crystal  space group  system  method  average volume per atom [A^3/atom]
BaLaCu2Ge2  #164  -  PET-OMat-S (machine-learned potential)  24.4
LiBaP  P63/mmc  -  LDA  24.2
Pt2IBr3  P1  -3% biaxial strain in the (001) plane  PBEsol  28.0
KBrF6  #148  -  r2SCAN  14.7